Simulation summary

| Crystal | Symmetry | Case | Theory | Result |
|---|---|---|---|---|
| Co$_{3}$Ni(110) slab | #123 | 6.9 Å thick | MACE-MPA-0 (machine-learned potential) | surface energy γ 2.5 J/m^2 |
| CoNiAl$_{2}$ | #51 | - | PET-OMat-S (machine-learned potential) | formation energy from the elements -0.6 eV/atom |